Calculated properties

Ni8Ge2As (space group C2/m, no. 12) | DFT (r2SCAN) | unscreened plasma energy of free electrons: 3.75 eV | least unscreened plasma energy over polarisations: 3.00 eV | lowest plasmon: 18.82 eV | plasmonic quality −ε1/ε2 at 633 nm: 0.27 | sunlight absorbed by an opaque piece: 41 % | daylight through a 10 nm film: 31 %
Ti6MnP2 (space group P-62m) | DFT (r2SCAN) | unscreened plasma energy of free electrons: 2.60 eV | least unscreened plasma energy over polarisations: 1.90 eV | lowest plasmon: 18.47 eV | plasmonic quality −ε1/ε2 at 633 nm: 0.14 | sunlight absorbed by an opaque piece: 41 % | daylight through a 10 nm film: 23 %
Sr2PtGa3 (space group P-6m2, no. 187) | DFT (r2SCAN) | unscreened plasma energy of free electrons: 4.71 eV | least unscreened plasma energy over polarisations: 2.43 eV | lowest plasmon: 11.37 eV | sunlight absorbed by an opaque piece: 47 % | daylight through a 10 nm film: 25 % | width of hyperbolic range: 0.44 eV
Y2WCoSi2C (space group Cm, no. 8) | DFT (r2SCAN) | unscreened plasma energy of free electrons: 2.42 eV | least unscreened plasma energy over polarisations: 2.21 eV | lowest plasmon: 17.27 eV | sunlight absorbed by an opaque piece: 50 % | daylight through a 10 nm film: 26 % | width of hyperbolic range: 0.00 eV
CaZn12 (space group I4/mmm, no. 139) | DFT (r2SCAN) | unscreened plasma energy of free electrons: 6.17 eV | least unscreened plasma energy over polarisations: 5.38 eV | lowest plasmon: 11.65 eV | plasmonic quality −ε1/ε2 at 633 nm: 0.50 | sunlight absorbed by an opaque piece: 24 % | daylight through a 10 nm film: 12 %
CuMgZn2S4 (space group I-42m, no. 121) | DFT (r2SCAN) | unscreened plasma energy of free electrons: 2.03 eV | least unscreened plasma energy over polarisations: 1.92 eV | lowest plasmon: 1.11 eV | width of clear window above plasmon: 0.00 eV | sunlight absorbed by an opaque piece: 80 % | daylight through a 10 nm film: 90 %
L12 TaCo3 (space group Pm-3m) | DFT (r2SCAN) | unscreened plasma energy of free electrons: 4.14 eV | lowest plasmon: 10.77 eV | sunlight absorbed by an opaque piece: 41 % | daylight through a 10 nm film: 8 % | mean interband ε2 from 800 to 2500 nm: 20
LaTi4N6 (space group Cmcm, no. 63) | DFT (r2SCAN) | unscreened plasma energy of free electrons: 2.50 eV | least unscreened plasma energy over polarisations: 1.40 eV | lowest plasmon: 12.64 eV | sunlight absorbed by an opaque piece: 64 % | daylight through a 10 nm film: 47 % | width of hyperbolic range: 0.34 eV
WFeIr2 (space group Pmmm, no. 47) | DFT (r2SCAN) | unscreened plasma energy of free electrons: 6.29 eV | least unscreened plasma energy over polarisations: 5.30 eV | sunlight absorbed by an opaque piece: 37 % | daylight through a 10 nm film: 11 % | width of hyperbolic range: 0.00 eV | mean interband ε2 from 800 to 2500 nm: 29
Ta4NiGa (space group P4/mcc, no. 124) | DFT (r2SCAN) | unscreened plasma energy of free electrons: 2.44 eV | least unscreened plasma energy over polarisations: 2.12 eV | lowest plasmon: 19.36 eV | sunlight absorbed by an opaque piece: 43 % | daylight through a 10 nm film: 18 % | width of hyperbolic range: 0.00 eV
CaNiSi3 (space group I4mm, no. 107) | DFT (r2SCAN) | unscreened plasma energy of free electrons: 4.86 eV | least unscreened plasma energy over polarisations: 3.91 eV | lowest plasmon: 16.73 eV | sunlight absorbed by an opaque piece: 41 % | daylight through a 10 nm film: 23 % | width of hyperbolic range: 0.00 eV
RhIrGe2 (space group P21/m, no. 11) | DFT (r2SCAN) | unscreened plasma energy of free electrons: 4.61 eV | least unscreened plasma energy over polarisations: 2.89 eV | lowest plasmon: 20.86 eV | sunlight absorbed by an opaque piece: 51 % | daylight through a 10 nm film: 27 % | width of hyperbolic range: 0.24 eV
ScCu (space group Pnma, no. 62) | DFT (r2SCAN) | unscreened plasma energy of free electrons: 3.24 eV | least unscreened plasma energy over polarisations: 2.36 eV | lowest plasmon: 12.83 eV | plasmonic quality −ε1/ε2 at 633 nm: 0.36 | sunlight absorbed by an opaque piece: 41 % | daylight through a 10 nm film: 37 %
Ti4Rh5Al (space group P4/mmm, no. 123) | DFT (r2SCAN) | unscreened plasma energy of free electrons: 4.30 eV | least unscreened plasma energy over polarisations: 4.05 eV | lowest plasmon: 12.60 eV | sunlight absorbed by an opaque piece: 42 % | daylight through a 10 nm film: 25 % | width of hyperbolic range: 0.00 eV
Nb4MoMn5 (space group P4/mmm, no. 123) | DFT (r2SCAN) | unscreened plasma energy of free electrons: 4.13 eV | least unscreened plasma energy over polarisations: 3.08 eV | lowest plasmon: 11.09 eV | sunlight absorbed by an opaque piece: 39 % | daylight through a 10 nm film: 12 % | width of hyperbolic range: 0.00 eV
W2Ni21B6 (space group Fm-3m, no. 225) | DFT (r2SCAN) | unscreened plasma energy of free electrons: 2.33 eV | lowest plasmon: 22.12 eV | plasmonic quality −ε1/ε2 at 633 nm: 0.14 | sunlight absorbed by an opaque piece: 39 % | daylight through a 10 nm film: 21 % | mean interband ε2 from 800 to 2500 nm: 48
Sr2GaSi (space group Amm2) | DFT (r2SCAN) | unscreened plasma energy of free electrons: 2.18 eV | least unscreened plasma energy over polarisations: 0.98 eV | lowest plasmon: 11.67 eV | interband onset: 0.39 eV | sunlight absorbed by an opaque piece: 58 % | daylight through a 10 nm film: 32 %
Mg5Pd (space group P4/mmm) | DFT (r2SCAN) | unscreened plasma energy of free electrons: 6.66 eV | least unscreened plasma energy over polarisations: 6.56 eV | lowest plasmon: 10.51 eV | plasmonic quality −ε1/ε2 at 633 nm: 2.2 | sunlight absorbed by an opaque piece: 16 % | daylight through a 10 nm film: 25 %
Nb2VPt (space group P42/mmc, no. 131) | DFT (r2SCAN) | unscreened plasma energy of free electrons: 2.74 eV | least unscreened plasma energy over polarisations: 2.44 eV | lowest plasmon: 13.71 eV | plasmonic quality −ε1/ε2 at 633 nm: 0.14 | sunlight absorbed by an opaque piece: 34 % | daylight through a 10 nm film: 14 %
WMoC2 (space group Pmm2) | DFT (r2SCAN) | unscreened plasma energy of free electrons: 3.62 eV | least unscreened plasma energy over polarisations: 3.38 eV | sunlight absorbed by an opaque piece: 54 % | daylight through a 10 nm film: 23 % | width of hyperbolic range: 0.00 eV | mean interband ε2 from 800 to 2500 nm: 7.1
Ti2Pd2In (space group P42/mnm) | DFT (r2SCAN) | unscreened plasma energy of free electrons: 2.88 eV | least unscreened plasma energy over polarisations: 2.13 eV | lowest plasmon: 11.27 eV | plasmonic quality −ε1/ε2 at 633 nm: 0.15 | sunlight absorbed by an opaque piece: 40 % | daylight through a 10 nm film: 20 %
Y2RhGe (space group P21/m) | DFT (r2SCAN) | unscreened plasma energy of free electrons: 2.68 eV | least unscreened plasma energy over polarisations: 2.21 eV | lowest plasmon: 14.34 eV | plasmonic quality −ε1/ε2 at 633 nm: 0.08 | sunlight absorbed by an opaque piece: 44 % | daylight through a 10 nm film: 30 %
ScPt3Ga2 (space group P63/mmc, no. 194) | DFT (r2SCAN) | unscreened plasma energy of free electrons: 4.57 eV | least unscreened plasma energy over polarisations: 3.25 eV | lowest plasmon: 14.24 eV | plasmonic quality −ε1/ε2 at 633 nm: 0.02 | sunlight absorbed by an opaque piece: 44 % | daylight through a 10 nm film: 38 %
Pd3PtB2 (space group Pm, no. 6) | DFT (r2SCAN) | unscreened plasma energy of free electrons: 5.62 eV | least unscreened plasma energy over polarisations: 4.10 eV | lowest plasmon: 20.32 eV | sunlight absorbed by an opaque piece: 46 % | daylight through a 10 nm film: 30 % | width of hyperbolic range: 0.40 eV